DFT results

r2SCAN+D4 run on monoclinic C6H4ClNO in P21, (100) biaxial strain, ε∥ = +2%, ε⊥ = 0 finished: energy relative to the unstrained cell = 0.605 meV/atom, mean in-plane stress, positive in tension = 0.385 GPa
DFT (r2SCAN) run on β-lead(IV) oxide, under +4.5% shear between [001] and [110] finished: energy relative to the unstrained cell = 4.280 meV/atom, shear stress = 2.152 GPa
DFT (PBEsol) run on Ag2HgSiS3Te in Cm, +2% biaxial strain in the (010) plane, other dimensions held finished: energy relative to the unstrained cell = 7.162 meV/atom, mean in-plane stress, positive in tension = 2.412 GPa
LAK run on In4AlP4Sb in Imm2, -3% biaxial strain in the (001) plane finished: energy relative to the unstrained cell = 15.90 meV/atom, mean in-plane stress, positive in tension = -3.178 GPa
DFT (r2SCAN) run on trigonal HfGeSi2O8 in P3, biaxial ε∥ = +1.6%, (0001) plane finished: energy relative to the unstrained cell = 0.685 meV/atom, mean in-plane stress, positive in tension = 0.639 GPa
DFT (PBEsol) run on hexagonal SnCu3 in P63/mmc, (11-20) biaxial strain, ε∥ = +2.4%, ε⊥ = 0 finished: energy relative to the unstrained cell = 12.53 meV/atom, mean in-plane stress, positive in tension = 5.865 GPa
r2SCAN+D3(BJ) run on triclinic C12H12N2Te2 in P-1, uniaxial strain ∥ [001]: -1.5% finished: energy relative to the unstrained cell = 0.035 meV/atom, uniaxial stress, positive in tension = -0.161 GPa
Stillinger-Weber (force field) run on hexagonal zinc sulphide (ZnS) in P63mc, ε = +2.25% along [1-100], all other strain components zero finished: energy relative to the unstrained cell = 3.110 meV/atom, uniaxial stress, positive in tension = 2.221 GPa
CHGNet 0.3.0 (machine-learned potential) run on CaC4O4 in I41/amd, +1.6% uniaxial strain along [100], other dimensions held finished: energy relative to the unstrained cell = 0.854 meV/atom, uniaxial stress, positive in tension = 1.166 GPa
DFT (PBEsol) run on rhombohedral ordered Mg0.25Cd0.75S0.5Se0.5 in R3m, biaxial ε∥ = +1%, (0001) plane finished: energy relative to the unstrained cell = 1.354 meV/atom, mean in-plane stress, positive in tension = 1.209 GPa
SevenNet-l3i5+D3(BJ) (machine-learned potential) run on CuNiSbS3 in P212121, +0.5% biaxial strain in the (001) plane (remark: doubtful: it relaxed to a cell whose proportions differ from the given one's by over 8%) finished: energy relative to the unstrained cell = 0.186 meV/atom, mean in-plane stress, positive in tension = 0.330 GPa
DFT (PBEsol) run on orthorhombic AgCo7 in Fmm2, (001) biaxial strain, ε∥ = +3%, ε⊥ = 0 (remark: doubtful) finished: energy relative to the unstrained cell = 28.18 meV/atom